DFT results

Calculations on H adatom on Rh(111) already carrying 5.7 CO species/nm² (cell cross-section 1.57 nm^2) with optB88-vdW//rev-vdW-DF2 (remark: the same calculation in rev-vdW-DF2 missed its lab check on clean surfaces; the clean surface's cell may differ in width) yield a shift in adsorption energy vs. the clean surface (positive if weaker) of -0.06 eV.